| crystal | space group | case | method | remark | result |
|---|---|---|---|---|---|
| gas-phase oxidative addition NbHCp2 + SiH4 → NbH2(SiH3)Cp2 | - | - | ωB97X-D3(BJ) | - | entropy of reaction at 298 K and 1 bar -176.9 J/(mol K); reaction zero-point energy change ΔE_ZPE 15.3 kJ/mol |
| a-InGaZnO (In:Ga:Zn = 5:1:6) | - | O atom (bonded to 1 Ga and 3 Zn; 2.97 Å from the defect) at an O vacancy (charge +2; the missing O was bonded to 2 In and 1 Ga; nearest metals Ga at 1.8 Å, In at 2.4 Å, In at 2.6 Å, Zn at 3.2 Å and In at 3.5 Å) | LAK on r²SCAN geometries | such values missed their lab check; a learned potential made the glass; the sign means little, as η is near 1 | nuclear quadrupole coupling constant C_Q of ¹⁷O -2.65 MHz |
| the gas-phase dissociative electron attachment e⁻ + SiF3(iPr-amd) → SiF2(iPr-amd)⁻ (rearranged) + F | - | iPr-amd: N,N'-diisopropylacetamidinato | PBE0-D3(BJ)//ωB97X-D3(BJ) | not checked against measurements | reaction threshold energy from thermochemistry at 0 K 5.04 eV |
| ligand redistribution RuCl2(CO)3(g) + Al(CH3)3(g) → Ru(CH3)Cl(CO)3(g) + Al(CH3)2Cl(g) | - | - | transition-state theory with Eckart tunneling on ωB97M-V//ωB97X-D3(BJ) (ωB97X-V for some structures) | not checked against measurements; in ωB97M-V at 300 °C it's limited by collisions, so only an upper bound; overstated, as the saddle lies below the reactants; the pair may be trapped as a complex | base-10 logarithm of the high-pressure-limit probability of reaction per collision at 100 °C 0.0; base-10 logarithm of the high-pressure-limit probability of reaction per collision at 200 °C 0.0; base-10 logarithm of the high-pressure-limit probability of reaction per collision at 300 °C 0.0; base-10 logarithm of the high-pressure-limit probability of reaction per collision at 400 °C 0.0 |
| cubic BN | - | Cr replacing B, charge -1, spin 2, about Cs symmetry, nucleus: B with 4 N at 1.50 to 1.59 Å, 2.59 Å from the atom with the most spin | DD-PBE0 on HSE06 geometries | - | a_iso(¹¹B) 2.34 MHz; dipolar hyperfine coupling T of ¹¹B (A∥ = a_iso + 2T) 1.25 MHz; integrated spin magnetization in the atom's Voronoi volume 0.013 electrons |
| HfO2 in the tetragonal P42/nmc phase with Se at an anion-site fraction of 1.56% | - | stress-free, Hf32O63Se cell | r²SCAN+rVV10 | not checked against measurements; the tetragonal cell is distorted, and is tetragonal only on average | smallest of the three pseudocubic lattice parameters 5.085 Å; intermediate edge length of the pseudocubic cell 5.108 Å; pseudocubic long-axis length 5.257 Å |
| wurtzite AlN | P63mc | Sb on N's site, charge +3, spin 3/2, about C3v symmetry, nucleus: N with 4 Al at 1.87 to 1.93 Å, 2.93 Å from the atom with the most spin, mean of 3 alike | r²SCAN on HSE06 geometries | the ground state is unsure; in a test radical the isotropic part was over 25% off the all-electron value | isotropic ¹⁴N hfcc 7.64 MHz; axial part b of the ¹⁴N hyperfine interaction (A∥ = a_iso + 2b) 2.51 MHz |
| decomposition of Hf(CH3)* to Hf* + CH3* on Si-terminated HfSi(210), axes b < c < a | - | - | rev-vdW-DF2 | - | stretched Hf-C bond length in the TS geometry (bond breaking) 3.98 Å; rigid-slab imaginary frequency at the first-order saddle point, given as a positive number 100 cm⁻¹; net charge on the adsorbate at the saddle point (Bader partitioning) -0.10 e; ZPE difference between transition state and initial state -0.01 eV |
| gaseous TaCl4(hfac) | - | name: tetrachloro(hexafluoroacetylacetonato)tantalum | binary-encounter-Bethe (BEB) theory on Hartree-Fock orbitals with an ωB97M-V threshold | not checked against measurements | total electron-impact ionization cross section Q_ion(12 eV) 0.161 Å²; total electron-impact ionization cross section Q_ion(15 eV) 1.67 Å²; total electron-impact ionization cross section Q_ion(20 eV) 6.39 Å²; total electron-impact ionization cross section Q_ion(30 eV) 15.3 Å²; total electron-impact ionization cross section Q_ion(50 eV) 24.6 Å²; total electron-impact ionization cross section Q_ion(70 eV) 27.9 Å² |
| rutile (TiO2) | - | Pt replacing Ti, charge +1, spin 1/2, about C1 symmetry, nucleus: O with 3 Ti at 1.92 to 2.05 Å, 2.77 Å from the atom with the most spin | r²SCAN on HSE06 geometries | in a test radical the isotropic part was over 25% off the all-electron value | isotropic ¹⁷O hyperfine constant A_iso -2.38 MHz; ¹⁷O anisotropic hfi parameter (A∥ − a)/2 -2.87 MHz |
| α-cristobalite SiO2(101) slab bearing 4.9 single silanols (≡Si-OH) per square nanometer of surface | - | band of the Mo-N stretch of NH2 bonded to Mo (mixed with the motion of the slab's own bonds; one mode per cell) at the reacting site after the step O-MoOCl3* + NH3 → O-MoOCl2(NH2)* + HCl (earlier: MoOCl4 binds at O-H and loses Cl as HCl), 1.6 nm² cell | r²SCAN+rVV10 | such values missed their lab check in r2SCAN+rVV10; the product may have lower forms; less sure, as it couples to atoms that were held | harmonic vibrational frequency 722 cm⁻¹ |
| oxidation of the Si–Ge bond in SiGe (modeled as a SiH2(OH)-GeH3 cluster) by H2O2 together with F⁻ in aqueous solution | - | 3 further explicit waters, etchant at 1 mol/L, its parts already together, multistep oxidation | ωB97M-V/SMD//B3LYP-D4 | this method missed its lab check | electronic energy ΔE of the prereaction complex referenced to the free reactants -45.5 kJ/mol; electronic energy of the first transition state (Si–O bond formation with hydrogen transfer) with respect to the isolated reactants 2.2 kJ/mol; electronic energy of the first intermediate (adduct) relative to the separated reactants -4.5 kJ/mol; electronic energy ΔE of the second TS (transfer of 2 H) measured from the separated reactants 14.4 kJ/mol; electronic energy of the adduct intermediate IM2 with respect to the separated reactants -9.4 kJ/mol; electronic energy of the third transition state relative to the separated reactants (Ge-O forms, Si-Ge breaks, O-O breaks and H transfer) 23.7 kJ/mol |
| diamond cubic Si | Fd-3m | Al on Si's site next to Se on Si's site, charge 0, spin 1/2, about C3v symmetry, nucleus: Si with 4 Si at 2.35 to 2.36 Å, 5.81 Å from the atom with the most spin, mean of 6 alike | r²SCAN on HSE06 geometries | probably depends on the cell's size | integrated spin magnetization in the atom's Voronoi volume 0.009 electrons |
| monoclinic HfO2 | P21/c | Sn on Hf's site next to interstitial Cu, charge +2, spin 1/2, about C1 symmetry, nucleus: Cu with 4 O at 1.90 to 1.93 Å, 1 Sn at 2.53 Å and 1 Hf at 2.56 Å, part of the defect and with the most spin | r²SCAN on HSE06 geometries | - | integrated spin magnetization in the atom's Voronoi volume 0.576 electrons |
| hydrolytic cleavage of the germanium–silicon bond of the SiGe model compound GeH2(OH)-SiH3 facilitated by aqueous NH3 | - | 3 further explicit waters, etchant at 1 mol/L, direct path with no adduct | PBE0-D3(BJ)/SMD//B3LYP-D4 | this method missed its lab check; the change with temperature is unreliable; ωB97M-V's barriers for Ge and SiGe are far above those from measured etch rates | base-10 logarithm of the per-bond Eyring rate in s⁻¹ at 80 °C and an etchant concentration of 1 mol L⁻¹ -6.6 |
| SiH4 adsorbed on Si-terminated CoSi2(111) precovered with 5.4 Co per nm² | - | 1.12 nm² cell | rev-vdW-DF2 | an adsorbed state may be short-lived; it may split as it lands | adsorbate net charge from Bader charge analysis -0.08 e; ΔWF on adsorption 0.14 eV; ω_max of the adsorbate (harmonic) 2122 cm⁻¹ |